Simulation summary

Task: estimate the r²SCAN result for Mn2SiB2 [Cmmm].
Answer: interband imaginary permittivity ε″ at 3 eV 12 and interband imaginary permittivity ε″ at 5 eV 9.7

Q: What does r²SCAN shifted to the HSE06 gap give for Ca$_7$ZrN$_6$ (calcium zirconium nitride) [Ibam]?
A: The index of refraction along a at a wavelength of 589 nm is 2.55, the refractive index along the b axis at 589 nm is 2.51 and the refractive index at 589 nm for light polarized along c is 2.50.